c-In<sub>2</sub>O<sub>3</sub>, La<sub>In</sub>, C2 site of the In sublattice, no net charge, 1x10^20 defects per cm^3
functional: r²SCAN + T-matrix and Boltzmann transport
remark: this method missed its lab check
phonon thermal conductivity at 300 K with mean free paths limited to 20 nm by boundary scattering: 3.51 W/m·K
phonon thermal conductivity at 300 K with mean free paths limited to 100 nm by boundary scattering: 5.62 W/m·K
phonon thermal conductivity at 300 K with mean free paths limited to 1000 nm by boundary scattering: 9.34 W/m·K

(0001) GaN capped with Al<sub>2</sub>SiO<sub>5</sub>, Si atom (bonded to 4 O at 1.56 to 1.73 Å; 4.8 Å into the amorphous Al2SiO5 from the interface at the N face (000-1) of GaN) in a stack
functional: HSE06 hybrid DFT
remark: one small model of the interface
IAO atomic charge of silicon in the electronic ground state: 1.78 e

Mo(110), with half a layer of O in threefold hollows (2×1), surface Mo atom (bonded to O and 10 Mo, and to O of the adsorbate; 1.1 Å below the adsorbate-free surface's top heavy atom) beside intact adsorbed EtCOOH, coverage 0.89 per nm²
functional: r²SCAN on r²SCAN+rVV10 geometries
initial-state Bader charge of Mo (no core hole): 0.52 e
Bader charge on Mo in the core-hole state, including the charge of the hole: 0.09 e

amorphous silicon oxycarbide with 9% C and no H (modelled as Si42C10O64), one Ar atom
functional: transition-state theory on r²SCAN+rVV10
remark: not checked against measurements; the glass is a bond-switching model; may hold only below about 10^5 Pa; uncertain by an order of magnitude or more; a real film may be far more permeable; in some cells the top is approximate, as no saddle converged
log₁₀[P/(mol m⁻¹ s⁻¹ Pa⁻¹)] for the dilute gas at 25 °C, 5-cell median: -29.7

diamond cubic Si (space group Fd-3m), Au on Si's site next to In on Si's site, net spin 2 μB at charge 0 and 1 μB at charge -1
functional: HSE06 hybrid DFT
remark: the spin is unsure; such values missed their lab check
relaxation energy in charge state 0, from the equilibrium geometry of charge state -1: 0.13 eV
S (q = 0, from the q = -1 geometry): 9.4
ħΩ (charge 0, 0/-1 configuration coordinate): 14 meV
relaxation energy in charge state -1, from the equilibrium geometry of charge state 0: 0.14 eV
S (q = -1, from the q = 0 geometry): 9.6
ħΩ (charge -1, 0/-1 configuration coordinate): 14 meV

dissociative electron capture by gaseous Co(SiH<sub>3</sub>)(CO)<sub>2</sub> to form the Co(SiH<sub>3</sub>)(CO)⁻ anion and neutral CO
functional: PBE0-D3(BJ)//ωB97X-D3(BJ)
remark: not checked against measurements; a ground state's spin is unsure
E<sub>th</sub> (thermochemical, 0 K): -0.45 eV

a free-standing (111) film of 5 cation layers cut from polar orthorhombic (Pca21) ZrO2, polar axis c, 1×2 cell, with 3 × (OH⁻ added on the positive face and H⁺ added on the negative face) per 92 Å² cell
functional: one-shot HSE06 on r²SCAN+rVV10 orbitals and geometries
remark: not checked against measurements
energy of the parent bulk crystal relative to the bulk monoclinic (P21/c) phase: 62.4 meV per cation

a-InGaZnO<sub>4</sub> obtained at a quenching rate of 270 K ps⁻¹, O atom (bonded to 1 In, 1 Ga and 2 Zn; 2.71 Å from the defect) at an O vacancy holding one H (charge +1; as H on metal; the missing O was bonded to 2 In and 2 Zn; nearest metals Zn at 1.7 Å, Zn at 2.0 Å, In at 2.1 Å, In at 3.0 Å and In at 3.5 Å)
functional: r2SCAN meta-GGA
remark: not checked against measurements; a learned potential made the glass; without the cell's charged background, about 0.2 eV higher per unit of positive charge; with the core hole its sign may differ
ΔE<sub>B</sub>(O 1s, initial state) with respect to the pristine-film O average: 0.40 eV
initial-state oxygen 1s core-electron binding energy minus that of the same atom without the defect: 0.35 eV

amorphous indium gallium oxide with an atomic In:Ga ratio of 3:1, In atom (neighbours O at 2.02, 2.05, 2.12 and 2.18 Å; nearest metal Ga at 3.11 Å; 2.12 Å from the defect) at an O vacancy (charge +1; the missing O was bonded to 3 In and 1 Ga; nearest metals In at 2.1 Å, In at 2.1 Å, Ga at 2.4 Å, In at 2.6 Å and In at 3.6 Å)
functional: r2SCAN meta-GGA
remark: a learned potential made the glass; it may ionize in a larger cell; this form is never the stable one in HSE06
N<sub>s</sub>↑ − N<sub>s</sub>↓ in the atom's PAW sphere: 0.027 electrons
α minus β p-electron population in the atom's PAW sphere: 0.025 electrons
d-projected spin population within the atomic PAW sphere: 0.010 electrons

tetragonal PbTiO<sub>3</sub>(001) thin film (space group P4mm) with platinum (001) top and bottom electrodes shorted together, 17 cation planes thick, ending in TiO2, fcc Pt strained to fit the film, abrupt single-domain model, with Sn in place of all the outermost cations at its top interface, polarized toward the top interface
functional: r²SCAN+rVV10
remark: the same calculation in HSE06 missed its lab check; carriers spilled into the film in r2SCAN+rVV10, so barriers and fields reflect a pinned band edge, not the interface
n-type SBH (polarization away from the interface): 1.25 eV
electron SBH at the interface on the head side of the polarization vector: 2.50 eV
Schottky barrier for holes Φ<sub>Bp</sub> (P away from the contact): 0.84 eV
hole barrier height for polarization directed toward the interface: -0.41 eV

gaseous AlH2Me, name: dihydrido(methyl)aluminium
functional: ωB97M-V//ωB97X-D3(BJ)
IP_vert: 10.54 eV
IE_ad: 9.54 eV

free pair of neutral neon and xenon atoms, for the lowest state found, signed by the polarity of the xenon end
functional: scalar-relativistic r²SCAN
dipole moment at a separation of 1.1 Å: -1.45 D
dipole moment at a separation of 1.2 Å: -1.90 D
dipole moment at a separation of 1.3 Å: -2.31 D
dipole moment at a separation of 1.4 Å: -2.68 D
dipole moment at a separation of 1.5 Å: -2.88 D
dipole moment at a separation of 1.6 Å: -2.84 D

B-covered Ru(10-15) surface (atomic B adlayer), periodic surface cell of 1.35 square nanometres
functional: RPBE//rev-vdW-DF2
mean reaction energy per adsorbate for forming the adlayer from BH<sub>3</sub>(g) and H<sub>2</sub>(g), at 0.7 nm⁻²: -1.60 eV
mean reaction energy per adsorbate for forming the adlayer from BH<sub>3</sub>(g) and H<sub>2</sub>(g), at 3.0 nm⁻²: -1.40 eV

regular Al-O bond near the interface of Al2O3 on cation-terminated In0.5Ga0.5As(001), 1.3 Å into the amorphous Al2O3 from interface 1, the upper cation-terminated (001) face of In0.5Ga0.5As against Al2O3, total charge 0, reaction: among the atoms of Al-O + H2, a step that breaks Ga-O, O-Al, O-Al and H-H and forms Ga-H, In-O and O-H
functional: RPBE + transition-state theory with a kT/h prefactor
remark: one path at one site in one model; a more direct path may be much lower; the start differs between HSE06 and r2SCAN; not checked against measurements
log10 k<sub>f</sub> (k<sub>f</sub> in s⁻¹, ZPE-corrected) at 125 °C: -8.5
log10 k<sub>f</sub> (k<sub>f</sub> in s⁻¹, ZPE-corrected) at 400 °C: 0.5

gas-phase reaction Sb(NEt2)3 + NH3 → Sb(NH2)(NEt2)2 + HNEt2
functional: transition-state theory on PBE0-D3(BJ)
remark: not checked against measurements; the barrier from the reactants' complex may be much higher
log10 of the rate per molecule in s⁻¹ at a co-reactant partial pressure of 100 Pa and 200 °C: -5.9
log10 of the rate per molecule in s⁻¹ at a co-reactant partial pressure of 100 Pa and 300 °C: -4.5
log10 of the rate per molecule in s⁻¹ at a co-reactant partial pressure of 100 Pa and 400 °C: -3.5

wurtzite CdS (space group No. 186), Cl<sub>S</sub>, at the chemical-potential limit giving the lowest formation energy, Δμ(Cl) = -2.14 eV, Δμ(S) = -1.57 eV (elemental references)
functional: r²SCAN+rVV10 with HSE06 band edges
remark: not checked against measurements
charge-state +1 formation energy (E<sub>F</sub> at the VB maximum): -1.37 eV
formation energy with the Fermi level at midgap: -0.25 eV